Calculated properties

Task: estimate the r²SCAN+rVV10 result for yttrium indium sulfide (YInS2) [R-3m] (constrained to the ScInS2 lattice).
Answer: calculated band gap 0.7 eV

Task: estimate the HSE06 result for YAlO3 [Pnma] (-2.4% biaxial strain in the (001) plane, other dimensions held).
Answer: calculated band gap 7.2 eV

Q: What does HSE06 give for LaTiTaO6 [P-31c] (+1% biaxial strain in the (0001) plane)?
A: The calculated band gap is 5.2 eV.

Task: estimate the HSE06 result for lutetium cobalt germanide (LuCo2Ge2) [I4/mmm] (uniaxial [001] strain of -1.5%).
Answer: calculated band gap 0.0 eV

Q: What does HSEsol+SOC give for IrPSe [P213]?
A: The calculated band gap is 2.1 eV.

Task: estimate the HSE06 result for lutetium tantalum selenide (LuTaSe4) [P2/c].
Answer: calculated band gap 1.2 eV

Q: What does TASK give for lanthanum scandium oxide (LaSc5O9) [Cm] (uniaxial [010] strain of -0.8%)?
A: The calculated band gap is 4.3 eV.

Q: What does WC give for CsKTe [F-43m]?
A: The calculated band gap is 1.9 eV.

Q: What does PBEsol give for barium gold indium oxide (Ba2AuInO4) [P4/mmm]?
A: The calculated band gap is 1.6 eV.

Task: estimate the DD-PBE0 result for Ag2AlGaO4 [P-6m2] (2 + 2 superlattice).
Answer: calculated band gap 2.3 eV

Task: estimate the HSE12 result for cobalt nickel telluride (CoNiTe4) [P21/c].
Answer: calculated band gap 0.0 eV

Task: estimate the PBEsol result for KRbIn2As2O [Cm] (+1.5% shear, axes [010] and [100]).
Answer: calculated band gap 0.8 eV

Task: estimate the HSE06+D3 result for AsSeCl [P3m1] (3 GPa).
Answer: calculated band gap 1.6 eV

Task: estimate the TASK result for Rb2ThBr2I4 [C2/m].
Answer: calculated band gap 4.1 eV

Task: estimate the PBEsol result for SrLaAuSTe2 [Cmcm] (biaxial ε_∥ = +0.8%, (001) plane).
Answer: calculated band gap 0.7 eV

As measured, ZnO0.5S0.5 (alloy) has a band gap of 2.6 eV (film).
Q: What does r²SCAN+D3(BJ)-ATM give for Zn2OS [Cm]?
A: The calculated band gap is 1.4 eV.